We ran PBE0-D3(BJ)/SMD//B3LYP-D4 on aqueous-phase scission of the titanium–oxygen bond in Ti(OH)3-OTi(OH)3 (a molecular model for TiO2) by the F⁻ ion (1 more explicit water molecule(s), etchant 1 M, mechanism in which the metal first takes up the new group) (remark: this method missed its lab check; the change with temperature is unreliable; the metal has fewer neighbors than in many solids, so may react far more easily than its film; the metal may hold too few waters; with so few waters the barrier may be far off; ωB97M-V's barriers on metals are below measured ones; forms with a further bridge, which can be much lower, were left out) and found that its log10 of the pseudo-first-order Eyring rate constant per bond in s⁻¹ at 80 °C and 1 mol/L etchant is 5.9. We ran PBE0-D3(BJ)/SMD//B3LYP-D4 on the reaction of H3O⁺(aq) with the InN model cluster In(NH2)2(NH3)-NHIn(NH2)2(NH3) that hydrolyzes the In–N bond (3 additional explicit water molecules, 1 M etchant, hydrolysis) (remark: this method missed its lab check; the change with temperature is unreliable; the metal has fewer neighbors than in many solids, so may react far more easily than its film; the metal may hold too few waters; ωB97M-V's barriers on metals are below measured ones; forms with a further bridge, which can be much lower, were left out) and found that its log10 of the pseudo-first-order Eyring rate constant per bond in s⁻¹ at 80 °C and 1 mol/L etchant is 1.8 and its log10 of the pseudo-first-order Eyring rate constant per bond in s⁻¹ at 160 °C and 1 mol/L etchant is 3.7. When the aqueous cleavage of the Ge-N bond of GeF3-NHGe(OH)3 (a cluster model of the oxidised surface of a nitride of Ge) by OH⁻ (3 further explicit waters, etchant at 1 mol/L, associative path) is calculated with PBE0-D3(BJ)/SMD//B3LYP-D4 (remark: this method missed its lab check; the change with temperature is unreliable), the log10 of the pseudo-first-order Eyring rate constant per bond in s⁻¹ at 80 °C and 1 mol/L etchant is 7.1. When Si–H bond oxidation in SiH3-H by aqueous ClO⁻ (reactants plus 3 explicit H2O, etchant conc. 1 M, multistep oxidative route) is calculated with r2SCAN-D4/SMD//B3LYP-D4 (remark: this method missed its lab check; the change with temperature is unreliable; only the oxidant's O transfer was searched, and its Cl transfer may be much faster), the log10 of the pseudo-first-order Eyring rate constant per bond in s⁻¹ at 80 °C and 1 mol/L etchant is 3.0. When the aqueous HF2⁻ etch step that cleaves the Si-H bond of SiH2(NH2)-H (a cluster representing H-rich nitride or polysilazane) (3 additional explicit H₂O, etchant at 1 mol L⁻¹, associative reaction path) is calculated with DLPNO-CCSD(T)/CBS//B3LYP-D4 plus ωB97M-V/SMD solvation (remark: this method missed its lab check; the change with temperature is unreliable; probably overstates the barrier, as another protonated group would leave first), the log10 of the pseudo-first-order Eyring rate constant per bond in s⁻¹ at 80 °C and 1 mol/L etchant is 2.0. We ran LC-ωPBE-D3(BJ)/SMD//B3LYP-D4 on the cleavage of the Y–O bond by HCl in water for the Y(OH)F(H2O)-OY(OH)2(H2O) cluster model of Y2O3 (3 additional explicit water molecules, 1 M preassociated etchant, incoming ligand binds to the metal first) (remark: this method missed its lab check; the change with temperature is unreliable; the metal has fewer neighbors than in many solids, so may react far more easily than its film; the metal may hold too few waters; ωB97M-V's barriers on metals are below measured ones; forms with a further bridge, which can be much lower, were left out) and found that its common logarithm of the transition-state theory (TST) rate per bond per second with 1 molar pre-associated etchant at 80 °C is 5.9. We ran ωB97M-V/C-PCM//B3LYP-D4 on the aqueous-phase oxidation of SiH-Si at its Si-Si bond (corner site, H-passivated Si10 cluster, (111) model) by ClO⁻ (reactants plus 3 explicit H2O, etchant conc. 1 M, multistep oxidative route) (remark: this method missed its lab check; the change with temperature is unreliable; only the oxidant's O transfer was searched, and its Cl transfer may be much faster) and found that its log10 of the pseudo-first-order Eyring rate constant per bond in s⁻¹ at 80 °C and 1 mol/L etchant is 2.7. We ran LC-ωPBE-D3(BJ)/SMD//B3LYP-D4 on the wet-etch reaction in which HF in water breaks the Si-Si bond of silicon modeled as a SiF3-Si(OH)3 cluster (3 additional explicit H₂O, etchant at 1 mol L⁻¹, associative reaction path) (remark: this method missed its lab check; the change with temperature is unreliable) and found that its log10 of the pseudo-first-order Eyring rate constant per bond in s⁻¹ at 80 °C and 1 mol/L etchant is -4.9. When the oxidation of the Si-Si linkage in Si(SiH3)F2-SiH3 (a molecular model of silicon) in aqueous media with H2O2 as the oxidant (1 extra explicit H2O, etchant concentration 1 mol/L, multi-step oxidative route) is calculated with PBE0-D3(BJ)/SMD//B3LYP-D4 (remark: this method missed its lab check; the change with temperature is unreliable), the log10 of the pseudo-first-order Eyring rate constant per bond in s⁻¹ at 80 °C and 1 mol/L etchant is -4.0. We ran ωB97M-V/C-PCM//B3LYP-D4 on the aqueous cleavage of the Si-O bond of Si(OH)3-OAl(OH)3⁻ (a cluster model of a silicate of Al) by HF with H3O⁺ (3 further explicit waters, etchant at 1 mol/L, its parts already together, associative path) (remark: this method missed its lab check; the metal has fewer neighbors than in many solids, so may react far more easily than its film; the metal may hold too few waters; forms with a further bridge, which can be much lower, were left out) and found that its common logarithm of the transition-state theory (TST) rate per bond per second with 1 molar pre-associated etchant at 25 °C is 2.5. We ran r2SCAN-D4/SMD//B3LYP-D4 on the aqueous cleavage of the Ge-Si bond of GeH3-SiH3 (a cluster model of SiGe) by F⁻ with NH4⁺ (3 further explicit waters, etchant at 1 mol/L, its parts already together, direct path with no adduct) (remark: this method missed its lab check; the change with temperature is unreliable; rough, as its top isn't a saddle; ωB97M-V's barriers for Ge and SiGe are far above those from measured etch rates) and found that its common logarithm of the transition-state theory (TST) rate per bond per second with 1 molar pre-associated etchant at 80 °C is -13.5. We ran LC-ωPBE-D3(BJ)/SMD//B3LYP-D4 on OH⁻-mediated scission of the Sn–O bond of Sn(OH)3–OIn(OH)2(H2O) in water (cluster model for In/Ga/Zn/Sn oxides like IGZO and ITO) (3 additional explicit water molecules, 1 M etchant, hydrolysis) (remark: this method missed its lab check; the change with temperature is unreliable; the metal has fewer neighbors than in many solids, so may react far more easily than its film; the metal may hold too few waters; ωB97M-V's barriers on metals are below measured ones; forms with a further bridge, which can be much lower, were left out) and found that its log10 of the pseudo-first-order Eyring rate constant per bond in s⁻¹ at 80 °C and 1 mol/L etchant is 5.4. When Si–N bond cleavage by aqueous HF2⁻ in the silicon nitride cluster model SiF3-NHSiH3 (A-type (associative) path, +1 explicit H2O, 1 M etchant) is calculated with ωB97M-V/C-PCM//B3LYP-D4 (remark: this method missed its lab check; the change with temperature is unreliable; with so few waters the barrier may be far off; ωB97M-V's Si-N barriers are far below those from measured etch rates), the log10 of the pseudo-first-order Eyring rate constant per bond in s⁻¹ at 80 °C and 1 mol/L etchant is 7.3. When the reaction of H3O⁺(aq) with the GeO2 model cluster Ge(OH)3-OGe(OH)3 that hydrolyzes the Ge–O bond (2 additional explicit H₂O, etchant at 1 mol L⁻¹, associative reaction path) is calculated with LC-ωPBE-D3(BJ)/SMD//B3LYP-D4 (remark: this method missed its lab check; the change with temperature is unreliable; probably too high, as the hydronium must stay beside the bond), the log10 of the pseudo-first-order Eyring rate constant per bond in s⁻¹ at 80 °C and 1 mol/L etchant is 4.2 and the log10 of the pseudo-first-order Eyring rate constant per bond in s⁻¹ at 160 °C and 1 mol/L etchant is 4.1. When Si–N bond cleavage in Si(CH2SiH3)(OH)2-NHSiH3 (SiCN cluster model) by HF with HCl in aqueous solution (3 more waters included explicitly, 1 mol dm⁻³ etchant with its components already associated, proceeds associatively) is calculated with r2SCAN-D4/SMD//B3LYP-D4 (remark: this method missed its lab check; the change with temperature is unreliable; ωB97M-V's Si-N barriers are far below those from measured etch rates), the common logarithm of the transition-state theory (TST) rate per bond per second with 1 molar pre-associated etchant at 80 °C is 7.5. When the aqueous cleavage of the Si-H bond of SiH(SiH3)2-H (a cluster model of silicon) by OH⁻ (2 further explicit waters, etchant at 1 mol/L, associative path) is calculated with LC-ωPBE-D3(BJ)/SMD//B3LYP-D4 (remark: this method missed its lab check; the change with temperature is unreliable; rough, as its top isn't a saddle), the log10 of the pseudo-first-order Eyring rate constant per bond in s⁻¹ at 80 °C and 1 mol/L etchant is 2.9. We ran LC-ωPBE-D3(BJ)/SMD//B3LYP-D4 on the aqueous cleavage of the Ga-O bond of Ga(OH)2(H2O)-OZn(OH)(H2O)2 (a cluster model of an oxide of In, Ga, Zn or Sn, such as IGZO or ITO) by oxalic acid (plus 3 explicit H2O, etchant conc. 1 M, route beginning with attachment of the incoming group to the metal) (remark: this method missed its lab check; the change with temperature is unreliable; the metal has fewer neighbors than in many solids, so may react far more easily than its film; the metal may hold too few waters; ωB97M-V's barriers on metals are below measured ones; forms with a further bridge, which can be much lower, were left out) and found that its log10 of the pseudo-first-order Eyring rate constant per bond in s⁻¹ at 80 °C and 1 mol/L etchant is 4.7. We ran r2SCAN-D4/SMD//B3LYP-D4 on the oxidation of the Si-Si linkage in Si(OH)3-SiH2SiH3 (a molecular model of silicon) in aqueous media with H2O2 as the oxidant (reactants plus 3 explicit H2O, etchant conc. 1 M, multistep oxidative route) (remark: this method missed its lab check; the change with temperature is unreliable) and found that its log10 of the pseudo-first-order Eyring rate constant per bond in s⁻¹ at 80 °C and 1 mol/L etchant is 3.1. When the aqueous oxidation of the Si-Si bond of Si(OH)-Si at a corner of a ten-atom cage cut from silicon and capped with H, as on a (111) face (a cluster model of silicon) by H2O2 with F⁻ (multi-step oxidation pathway, 3 extra explicit waters, 1 mol L⁻¹ pre-associated etchant) is calculated with ωB97M-V/C-PCM//B3LYP-D4 (remark: this method missed its lab check; the change with temperature is unreliable), the common logarithm of the transition-state theory (TST) rate per bond per second with 1 molar pre-associated etchant at 80 °C is 1.5. When the aqueous oxidation of the Si-H bond of SiH3-H by peracetic acid with HF (3 more explicit waters, c(etchant) = 1 mol/L, etchant preassembled, oxidation in one step) is calculated with ωB97M-V/C-PCM//B3LYP-D4 (remark: this method missed its lab check; the change with temperature is unreliable), the common logarithm of the transition-state theory (TST) rate per bond per second with 1 molar pre-associated etchant at 80 °C is -10.7. When Si–N bond cleavage in the silicon nitride cluster model Si(NH2)F2-NHSiH3 by HF with HCl in aqueous solution (3 more waters included explicitly, 1 mol dm⁻³ etchant with its components already associated, proceeds associatively) is calculated with DLPNO-CCSD(T)/CBS//B3LYP-D4 plus ωB97M-V/SMD solvation (remark: this method missed its lab check; the change with temperature is unreliable; probably overstates the barrier, as another protonated group would leave first; ωB97M-V's Si-N barriers are far below those from measured etch rates), the common logarithm of the transition-state theory (TST) rate per bond per second with 1 molar pre-associated etchant at 80 °C is 3.7. When the aqueous cleavage of the Hf-O bond of HfF3-OSi(OH)3 (a cluster model of a silicate of Hf) by HF (3 further explicit waters, etchant at 1 mol/L, a path on which the metal first binds the new group) is calculated with PBE0-D3(BJ)/SMD//B3LYP-D4 (remark: this method missed its lab check; the change with temperature is unreliable; the metal has fewer neighbors than in many solids, so may react far more easily than its film; the metal may hold too few waters; ωB97M-V's barriers on metals are below measured ones; forms with a further bridge, which can be much lower, were left out), the log10 of the pseudo-first-order Eyring rate constant per bond in s⁻¹ at 80 °C and 1 mol/L etchant is 7.4. When the aqueous cleavage of the Sn-N bond of Sn(OH)3-NHSn(OH)3 (a cluster model of the oxidised surface of a nitride of Sn) by H3PO4 (3 further explicit waters, etchant at 1 mol/L, a path on which the metal first binds the new group) is calculated with LC-ωPBE-D3(BJ)/SMD//B3LYP-D4 (remark: this method missed its lab check; the change with temperature is unreliable; rough, as its top isn't a saddle; the metal has fewer neighbors than in many solids, so may react far more easily than its film; the metal may hold too few waters; ωB97M-V's barriers on metals are below measured ones; forms with a further bridge, which can be much lower, were left out), the log10 of the pseudo-first-order Eyring rate constant per bond in s⁻¹ at 80 °C and 1 mol/L etchant is 2.3 and the log10 of the pseudo-first-order Eyring rate constant per bond in s⁻¹ at 160 °C and 1 mol/L etchant is 4.2. When the aqueous oxidation of the Ga-N bond of GaCl2(H2O)-NH2 (a cluster model of GaN) by Br2 (3 further explicit waters, etchant at 1 mol/L, multistep oxidation) is calculated with r2SCAN-D4/SMD//B3LYP-D4 (remark: this method missed its lab check; the change with temperature is unreliable; a lower path may exist; rough, as its top isn't a saddle; the metal has fewer neighbors than in many solids, so may react far more easily than its film; the metal may hold too few waters; ωB97M-V's barriers on metals are below measured ones), the log10 of the pseudo-first-order Eyring rate constant per bond in s⁻¹ at 80 °C and 1 mol/L etchant is -2.1.